Simulation summary

| compound | symmetry | functional | result | measured |
|---|---|---|---|---|
| Li₆NCl₃ | R3m | r2SCANh | theoretical minimum vertical gap between the valence and conduction bands 2.36 eV; crystal density 1.73 g/cc; energy above the convex hull of competing phases 36 meV atom⁻¹ | - |
| YAc₂GaO₆ | R-3 | HSE06 hybrid DFT | theoretical minimum vertical gap between the valence and conduction bands 6.12 eV; crystal density 8.41 g/cc | - |
| RbAuO | I4/mmm | HSE06 hybrid DFT | theoretical minimum vertical gap between the valence and conduction bands 2.81 eV | - |
| Ba₈Co₈O₂₃ | P1 | r2SCAN+U | theoretical minimum vertical gap between the valence and conduction bands 0.61 eV | - |
| cesium titanium(IV) iodide | Fm-3m | DFT (PBE) | theoretical minimum vertical gap between the valence and conduction bands 0.91 eV | - |
| CsLiThSe₃ | Cmcm | r2SCAN meta-GGA | theoretical minimum vertical gap between the valence and conduction bands 2.89 eV | - |
| chalcopyrite NaPN₂ | - | HSE06 hybrid DFT | theoretical minimum vertical gap between the valence and conduction bands 6.33 eV | - |
| Fe₂ReO₆ | P4₂/mnm | r2SCAN+rVV10 | theoretical minimum vertical gap between the valence and conduction bands 0.16 eV | - |
| Ba₂BiTe | I4₁/amd | r2SCAN+rVV10 | theoretical minimum vertical gap between the valence and conduction bands 0.47 eV | - |
| barium tungstate | P2₁ | PBE0 | theoretical minimum vertical gap between the valence and conduction bands 5.20 eV; crystal density 7.02 g/cc | BaWO4 (tetragonal, I41/a): density = 6.4 g/cm³ |
| orthorhombic antiperovskite Ca₃AsN | - | HSE06 hybrid DFT | theoretical minimum vertical gap between the valence and conduction bands 1.66 eV | - |
| NaPS₃ | Cc | HSE06 hybrid DFT | theoretical minimum vertical gap between the valence and conduction bands 3.75 eV | - |